Simulation summary

When BaPdSnGe2 (space group I4mm) is calculated with DFT-r2SCAN, the absolute value of eQV_zz/h at the palladium nucleus is 10.3 MHz, the highest pure quadrupole resonance frequency of palladium is 3.10 MHz, the principal EFG component Vzz at the Sn site is -6.66 ×10²¹ V/m², the tin electric field gradient (EFG) asymmetry parameter is 0.00, the principal EFG component Vzz at the Ge site is 9.68 ×10²¹ V/m² and the germanium electric field gradient (EFG) asymmetry parameter is 0.32. When Sr6CuSb2 (space group P-62m) is calculated with r2SCAN+rVV10, the absolute value of eQV_zz/h at the antimony nucleus is 2.09 MHz and the highest pure quadrupole resonance frequency of antimony is 0.626 MHz. When CaCuGa5 (space group No. 123) is calculated with DFT-r2SCAN, the absolute value of eQV_zz/h at the copper nucleus is 1.68 MHz and the highest pure quadrupole resonance frequency of copper is 0.840 MHz. When NaB(OH)4 (space group P212121) is calculated with DFT-r2SCAN, the absolute value of eQV_zz/h at the boron nucleus is 0.179 MHz and the highest pure quadrupole resonance frequency of boron is 0.102 MHz. We ran r2SCAN+rVV10 on MnAlTe4 (space group No. 10) and found that its absolute value of eQV_zz/h at the aluminum nucleus is 1.30 MHz and its highest pure quadrupole resonance frequency of aluminum is 0.379 MHz. When Ba2GeBr6 (space group No. 14) is calculated with r2SCAN+rVV10, the absolute value of eQV_zz/h at the germanium nucleus is 11.1 MHz and the highest pure quadrupole resonance frequency of germanium is 1.69 MHz. When Na3LiHf2Te6 (space group C2/m) is calculated with r2SCAN+rVV10, the absolute value of eQV_zz/h at the hafnium nucleus is 207 MHz and the highest pure quadrupole resonance frequency of hafnium is 44.3 MHz. When ScNi2Si2 (space group No. 139) is calculated with DFT-r2SCAN, the absolute value of eQV_zz/h at the nickel nucleus is 1.58 MHz, the highest pure quadrupole resonance frequency of nickel is 0.791 MHz, the principal EFG component Vzz at the Si site is 0.98 ×10²¹ V/m² and the silicon electric field gradient (EFG) asymmetry parameter is 0.00. When K2U(BO3)2 (space group No. 166) is calculated with r2SCAN+U, the absolute value of eQV_zz/h at the boron nucleus is 2.63 MHz, the highest pure quadrupole resonance frequency of boron is 1.31 MHz, the principal EFG component Vzz at the O site is -5.82 ×10²¹ V/m², the oxygen electric field gradient (EFG) asymmetry parameter is 0.77, the absolute value of eQV_zz/h at the oxygen nucleus is 3.60 MHz and the highest pure quadrupole resonance frequency of oxygen is 0.990 MHz. When K2U2HfSe6 (space group No. 12) is calculated with r2SCAN+rVV10, the absolute value of eQV_zz/h at the hafnium nucleus is 273 MHz and the highest pure quadrupole resonance frequency of hafnium is 55.2 MHz. When KCrVCl6 (space group No. 163) is calculated with r2SCAN+U+rVV10, the absolute value of eQV_zz/h at the chromium nucleus is 1.17 MHz, the highest pure quadrupole resonance frequency of chromium is 0.587 MHz, the principal EFG component Vzz at the V site is 0.55 ×10²¹ V/m², the vanadium electric field gradient (EFG) asymmetry parameter is 0.00, the absolute value of eQV_zz/h at the vanadium nucleus is 0.692 MHz and the highest pure quadrupole resonance frequency of vanadium is 0.148 MHz. When ScZr2Ga (space group No. 123) is calculated with DFT-r2SCAN, the absolute value of eQV_zz/h at the zirconium nucleus is 9.63 MHz, the highest pure quadrupole resonance frequency of zirconium is 2.76 MHz, the principal EFG component Vzz at the Ga site is -1.00 ×10²¹ V/m², the gallium electric field gradient (EFG) asymmetry parameter is 0.00, the absolute value of eQV_zz/h at the gallium nucleus is 4.14 MHz and the highest pure quadrupole resonance frequency of gallium is 2.07 MHz. When ScPd7As2 (space group No. 139) is calculated with DFT-r2SCAN, the absolute value of eQV_zz/h at the arsenic nucleus is 4.60 MHz and the highest pure quadrupole resonance frequency of arsenic is 2.30 MHz. We ran r2SCAN+U on BaNiF6 (space group No. 166) and found that its absolute value of eQV_zz/h at the nickel nucleus is 2.41 MHz, its highest pure quadrupole resonance frequency of nickel is 1.20 MHz, its principal EFG component Vzz at the F site is 22.2 ×10²¹ V/m² and its fluorine electric field gradient (EFG) asymmetry parameter is 0.17. We ran DFT-r2SCAN on Cs2CaH4 (space group No. 139) and found that its absolute value of eQV_zz/h at the calcium nucleus is 0.925 MHz and its highest pure quadrupole resonance frequency of calcium is 0.198 MHz. When KNa2SbF6 (space group No. 146) is calculated with DFT-r2SCAN, the absolute value of eQV_zz/h at the antimony nucleus is 308 MHz and the highest pure quadrupole resonance frequency of antimony is 92.3 MHz.